Computed values

Compound	Symmetry	System	Theory	Result
MgSnSi4O10	P4/ncc	119Sn Mössbauer spectrum	r2SCAN	isomeric shift of Sn referred to CaSnO₃ or SnO₂ 3.67 mm/s; electric quadrupole splitting at the tin nucleus -0.38 mm/s; Vzz(Sn) 4.61 ×10²¹ V/m²; η of the EFG at Sn 0.00
KPdNpTe₃	P2₁/m	-	r2SCAN+rVV10	Vzz(K) 0.49 ×10²¹ V/m²; η of the EFG at K 0.58; K quadrupolar coupling constant CQ (absolute value) 0.712 MHz; highest nuclear quadrupole resonance frequency of potassium 0.376 MHz; Vzz(Pd) 9.88 ×10²¹ V/m²; η of the EFG at Pd 0.98
Zn₃V₂Si₄O₁₄	C2/c	-	r2SCAN+U	net spin moment 0.17 μ_B/atom
YMgCu₄	F-43m	-	r2SCAN	ΔEf -0.22 eV atom⁻¹
Ba2MgIr4Si4	Cmcm	-	r2SCAN	g(EF) 0.44 per eV per atom
Cs₂Sc₂NpS₆	C2/m	-	r2SCAN+rVV10	net spin moment 0.00 μ_B/atom
Ta₃Nb₄Mo₂	C2/m	-	r2SCAN	Ta 5d orbital occupancy per atom 3.9; band center ε_5d − EF of occupied Ta states -1.84 eV; Nb 4d orbital occupancy per atom 4.3; band center ε_4d − EF of occupied Nb states -1.74 eV; Mo 4d orbital occupancy per atom 5.3; band center ε_4d − EF of occupied Mo states -2.04 eV
Eu2H2ICl	P4mm	-	r2SCAN	V/N 22.1 Å³/atom